Simulation summary

We ran r2SCAN+rVV10 on the (110) surface of Fe5Ni [Cmmm] and found that its work function Φ is 3.89 eV.